Computed values

r2SCAN predicts that stannite CuZn2InS4 (I-42m) has an electronic permittivity of 6.59, an ionic permittivity of 2.99, a refractive index of 2.57, a birefringence of 0.028, a reflectance below the gap of 0.193 and an electronic polarisability of 25.3 Å³ per formula unit.

HSE06 gives nickel thiocyanate (C2/m) an electronic permittivity of 4.15, a refractive index of 2.04, a birefringence of 0.576, a reflectance below the gap of 0.117 and an electronic polarisability of 13.4 Å³ per formula unit.

r²SCAN and r²SCAN+rVV10 predicts that C$_{2}$H$_{3}$InO$_{5}$ (I-42d) has an electronic permittivity of 2.64, an ionic permittivity of 3.02, a refractive index of 1.63, a birefringence of 0.038, a reflectance below the gap of 0.057 and an electronic polarisability of 9.82 Å³ per formula unit.

HSE06 gives ScCrV2O6 (P1) an electronic permittivity of 5.04, a refractive index of 2.25, a birefringence of 0.068, a reflectance below the gap of 0.147 and an electronic polarisability of 14.3 Å³ per formula unit.

r²SCAN and r²SCAN+rVV10 gives Bi$_{2}$OSF$_{2}$ (Pmc2$_{1}$) (remark: has imaginary modes) an electronic permittivity of 5.89, a refractive index of 2.43, a birefringence of 0.362, a reflectance below the gap of 0.173, an electronic polarisability of 15.1 Å³ per formula unit and a highest polar longitudinal frequency of 554 cm-1.

r²SCAN and HSE06 gives MnC4N6 (P42/mnm) an electronic permittivity of 2.58, an ionic permittivity of 1.86, a refractive index of 1.61, a birefringence of 0.425, a reflectance below the gap of 0.054 and an electronic polarisability of 15.0 Å³ per formula unit.

r2SCAN gives CaCd$_{2}$P$_{2}$ (P-3m1) an electronic permittivity of 9.91, an ionic permittivity of 10.2, a refractive index of 3.15, a birefringence of 0.071, a reflectance below the gap of 0.268 and an electronic polarisability of 20.0 Å³ per formula unit.

HSE06 predicts that CoGeOS (P2$_{1}$/m) has an electronic permittivity of 6.83, a refractive index of 2.61, a birefringence of 0.934, a reflectance below the gap of 0.199 and an electronic polarisability of 10.8 Å³ per formula unit.

HSE06 gives NH$_{4}$Fe(HCO$_{2}$)Cl$_{2}$ (C2/c) an electronic permittivity of 2.68, a refractive index of 1.64, a birefringence of 0.147, a reflectance below the gap of 0.058 and an electronic polarisability of 12.2 Å³ per formula unit.

HSE06 predicts that In$_{2}$Te$_{2}$S (Imm2) has an electronic permittivity of 7.41, a refractive index of 2.72, a birefringence of 0.196, a reflectance below the gap of 0.214 and an electronic polarisability of 26.6 Å³ per formula unit.

r²SCAN+U and HSE06 predicts that SrFe$_{3}$O(PO$_{4}$)$_{3}$ (P2$_{1}$/m) has an electronic permittivity of 3.35, an ionic permittivity of 6.86, a refractive index of 1.83, a birefringence of 0.048, a reflectance below the gap of 0.086 and an electronic polarisability of 25.9 Å³ per formula unit.

HSE06 gives CdI2-type germanium diiodide an electronic permittivity of 7.04, a refractive index of 2.65, a birefringence of 0.557, a reflectance below the gap of 0.205 and an electronic polarisability of 17.0 Å³ per formula unit.

r2SCAN predicts that CaHfGe$_{2}$O$_{7}$ (C2) has an electronic permittivity of 3.36, an ionic permittivity of 13.2, a refractive index of 1.83, a birefringence of 0.033, a reflectance below the gap of 0.086 and an electronic polarisability of 15.4 Å³ per formula unit.

r²SCAN and r²SCAN+rVV10 gives Ba$_{2}$SiTe$_{2}$Se$_{2}$ (P2$_{1}$/m) an electronic permittivity of 5.81, an ionic permittivity of 5.58, a refractive index of 2.41, a birefringence of 0.083, a reflectance below the gap of 0.171 and an electronic polarisability of 34.2 Å³ per formula unit.

HSE06 gives BaSr$_{3}$Ti$_{4}$O$_{12}$ (P4/mmm) an electronic permittivity of 5.15, a refractive index of 2.27, a birefringence of 0.001, a reflectance below the gap of 0.151 and an electronic polarisability of 33.6 Å³ per formula unit.

HSE06 predicts that KH$_{4}$F$_{5}$ (I4$_{1}$/a) has an electronic permittivity of 1.65, a refractive index of 1.28, a birefringence of 0.005, a reflectance below the gap of 0.015 and an electronic polarisability of 5.23 Å³ per formula unit.

r2SCAN gives ZrTiO4 (P2/c) an electronic permittivity of 5.66, an ionic permittivity of 22.9, a refractive index of 2.38, a birefringence of 0.164, a reflectance below the gap of 0.167 and an electronic polarisability of 9.24 Å³ per formula unit. Measurements on ZrTiO4 (Pbcn) find a refractive index of 2.2 (film, at 500 nm).

HSE06 predicts that Sr2Ag2SeSF2 (P4mm) has an electronic permittivity of 4.72, a refractive index of 2.17, a birefringence of 0.233, a reflectance below the gap of 0.137 and an electronic polarisability of 20.6 Å³ per formula unit.

HSE06 predicts that K$_{3}$Gd(BH$_{4}$)$_{6}$ (P2$_{1}$/c) has an electronic permittivity of 2.51, a refractive index of 1.59, a birefringence of 0.009, a reflectance below the gap of 0.051 and an electronic polarisability of 28.7 Å³ per formula unit.

HSE06 gives Sr$_{2}$BiAlS$_{5}$ (Cmc2$_{1}$) an electronic permittivity of 5.73, a refractive index of 2.39, a birefringence of 0.203, a reflectance below the gap of 0.169 and an electronic polarisability of 32.4 Å³ per formula unit.

HSE06 gives AuScO$_{3}$ (Cmmm) an electronic permittivity of 5.24, a refractive index of 2.29, a birefringence of 0.322, a reflectance below the gap of 0.154 and an electronic polarisability of 8.99 Å³ per formula unit.

r²SCAN+U and HSE06 predicts that CaNiF$_{5}$ (C2/c) has an electronic permittivity of 2.38, an ionic permittivity of 2.96, a refractive index of 1.54, a birefringence of 0.052, a reflectance below the gap of 0.046 and an electronic polarisability of 7.19 Å³ per formula unit.

r2SCAN predicts that Ba2Zn(BO3)2 (R-3m) has an electronic permittivity of 3.46, an ionic permittivity of 9.68, a refractive index of 1.86, a birefringence of 0.124, a reflectance below the gap of 0.090 and an electronic polarisability of 14.8 Å³ per formula unit.

HSE06 predicts that Pb3O2Br2 (Pnma) has an electronic permittivity of 5.01, a refractive index of 2.24, a birefringence of 0.035, a reflectance below the gap of 0.146 and an electronic polarisability of 24.0 Å³ per formula unit.